Simulation summary

Q: What does r²SCAN give for AgZnIn2 (R-3m) (+2.4% biaxial strain in the (0001) plane, other dimensions held)?
A: The density of states within about 0.2 eV of the Fermi energy is 0.327 states/eV per atom, the total energy per atom referenced to zero strain is 8.084 meV atom⁻¹ and the mean in-plane stress (negative in compression) is 2.400 GPa.

Q: What does SevenNet-0 (machine-learned potential) give for ScNaTe2 (#194)?
A: The C44 is 9.07 GPa, the isotropic Poisson ratio (VRH) is 0.324, the polycrystalline longitudinal elastic wave velocity v_l is 3.242 km/s, the speed of sound (shear waves, polycrystal) is 1.655 km/s and the elastic Debye temperature θ_D is 178.2 K.

Q: What does r²SCAN give for Pd5YSe (#123) (+3% uniaxial strain along [001], other dimensions held)?
A: The reflectance R at λ = 589 nm is 51.59 %, the n(589 nm) is 2.967, the 589 nm extinction coefficient is 2.963, the n(193 nm) is 1.231 and the 193 nm extinction coefficient is 1.759.

Measurements on SnTe (Fm-3m) find a formation enthalpy of -59.4 kJ/mol.
Q: What does HSE06 give for tin telluride (SnTe) (#221) (remark: doubtful: it includes the strain energy of another functional's geometry)?
A: The E_f is 0.01 eV per atom.